{"formula": "amorphous indium gallium zinc oxide with an atomic ratio of In:Ga:Zn = 1:4:1", "case": "O atom (bonded to 2 In and 1 Ga; 2.65 Å from the defect) at interstitial H (charge +1; as a hydroxyl; nearest metals Ga at 2.3 Å, In at 2.5 Å, In at 2.5 Å, Ga at 2.6 Å and Ga at 2.8 Å)", "xc": "r2SCAN", "remark": "not checked against measurements; a learned potential made the glass; without the cell's charged background, about 0.2 eV higher per unit of positive charge; with the core hole its sign may differ", "initial-state oxygen 1s core-electron binding energy minus its mean value in the film without defects [eV]": -0.37, "O 1s binding energy shift in the initial-state approximation, relative to the same atom without the defect [eV]": 0.17}